r²SCAN+rVV10 gives the ligand transfer O* + SiF4 → O-SiF3* + F*, which hands F to a top Mg atom (originally bonded to 5 O) on bare MgO(100) (1.41 nm² cell) (remark: includes a rearrangement of the surface) a zero-point correction to the reaction energy (from the separated reactants to the product) of 0.03 eV. DFT (r2SCAN) gives a Ga atom (bonded to 4 O; 3.42 Å from the defect) at an O vacancy (charge +2; the missing O was bonded to 1 In and 2 Ga; nearest metals Ga at 1.8 Å, Ga at 2.3 Å, In at 2.5 Å, In at 3.1 Å and In at 3.4 Å) in a-InGaO (In:Ga = 1:1) (remark: such values missed their lab check; a learned potential made the glass) a quadrupole coupling C_Q of ⁷¹Ga of 16.3 MHz and a field-gradient asymmetry η of 0.49. r²SCAN+rVV10 predicts that a Pca2_1 HfO2 (111) slab in vacuum (6 cation layers) (polar axis c, with 1 × (OH⁻ added on the positive face and H⁺ added on the negative face), doped with 2 La for Hf and 1 O vacancy per 45 Å² cell, dopants in the outermost cation layer at the polarization's positive face) (remark: not checked against measurements) has a solution energy (taking up hexagonal La2O3 and giving off monoclinic HfO2) of -1.093 eV per La. B3LYP-D4/C-PCM predicts that Si-O bond cleavage of Si(OH)2-O in ring Si(OH)2O(SiH2O) (strained-SiO2 cluster model) by H2O with NH3 assistance, in aqueous solution (3 further explicit waters, etchant at 1 mol/L, associative path) (remark: this method missed its lab check) has a Gibbs energy rise at 25 °C (between the two points that set ωB97M-V's barrier) of 16.5 kJ/mol. HSE06 on r²SCAN geometries predicts that an O atom (bonded to 5 Zn at 2.00 to 2.31 Å) in a-GaZnO (Ga:Zn = 1:5) (defect-free, quenched sample 5) (remark: such values missed their lab check; a learned potential made the glass) has a quadrupole coupling C_Q of ¹⁷O of 4.66 MHz. B2GP-PLYP-D3(BJ)//ωB97X-D3(BJ) gives the gas-phase dissociative electron attachment e⁻ + YH(OiPr)2 → YH(OiPr)⁻ + OiPr (remark: not checked against measurements) a thermochemical threshold energy at 0 K of 4.29 eV. rev-vdW-DF2 with HSE06 band edges gives an In dopant on a Zn site in ordered ZnSe0.25S0.75 (P-43m, No. 215) (an ordered alloy, with the pure elements as reservoirs) (remark: not checked against measurements) a formation energy with Fermi level in mid gap of 0.80 eV and a most stable charge with Fermi level in mid gap of 1 e. DFT (r2SCAN) gives a freestanding 1.12-nm-thick (101)-oriented thin film of Al2Cu (I4/mcm, No. 140) (18 atomic layers, both faces Al-terminated and cut 0.34 Å above the next Cu layer, with 4.3 H atoms/nm² adsorbed in an ordered layer on the top face) (remark: not checked against measurements; for the clean film: partly reconstructed from the ideal cut) an adsorption energy per H atom (against ½ H2, negative if bound, without zero-point energy) of -0.38 eV. LAK on r²SCAN geometries gives anatase-phase TiO2 (space group I41/amd) with 3.12% of the Ti atoms replaced by Si (9.1×10²⁰ cm⁻³) (periodic array of neutral dopants, at the undoped r2SCAN lattice, no spin-orbit coupling) (remark: not checked against measurements) a dopant scattering potential for electrons (rms matrix element times cell volume, between states 0.66 Å⁻¹ apart and 0.12 eV from the band edge) of 37 eV Å³. RPBE on r²SCAN geometries predicts that vacancy-assisted Ga migration in MoSi2 (I4/mmm, No. 139) (on Si's site, paired with a vacancy of Si) (remark: not checked against measurements; activation energies built on it missed their lab check) has a migration barrier (within the (001) plane) of 0.58 eV, a upper bound on the migration barrier (in all three dimensions) of 1.30 eV and a top of the highest hop in which the guest moves (above the lowest guest-vacancy pair) of 0.31 eV. PBE0-D3(BJ) on r²SCAN+rVV10 geometries gives the reaction Si-O + H2 → Si-H + H-O of one molecule with one Si-O bond in Zn2SiO4 with an amorphous structure (at one 1.6 Å bond picked for a low transition state, with the attacked Si bonded to 4 O, and the leaving O to 1 Si and 1 Zn at an angle of 109° to the bond) (remark: a learned potential made the glass; reducing the cations instead may be far more favourable; the highest of 2 saddles; a higher saddle may lie on the way) a computed gap of the cell at Γ (at the transition state) of 4.92 eV. transition-state theory on RPBE//r²SCAN+rVV10 predicts that the etch step (*O)3SiF + H2O(g) → (*O)2SiF(OH) + *OH (H2O breaking the Si-O back bond; biaxially strained by -2%) on (101)-oriented α-cristobalite SiO2 with 4.9 single surface silanol groups per square nanometer (1.57 nm² cell) (remark: r2SCAN+rVV10 missed its lab check on barriers; a higher saddle may lie on the way) has a log10 of the rate of crossing the barrier in s⁻¹ (from the gas at 1 Torr, per free site, 25 °C) of -24.4, a log10 of the rate of crossing the barrier in s⁻¹ (from the gas at 1 Torr, per free site, 250 °C) of -13.1, a log10 of the rate of crossing the barrier in s⁻¹ (from the gas at 1 Torr, per free site, 600 °C) of -7.1, a log10 of the rate constant of crossing the barrier in s⁻¹ (from the adsorbed state, 25 °C) of -19.1, a log10 of the rate constant of crossing the barrier in s⁻¹ (from the adsorbed state, 250 °C) of -5.9 and a log10 of the rate constant of crossing the barrier in s⁻¹ (from the adsorbed state, 600 °C) of 1.1.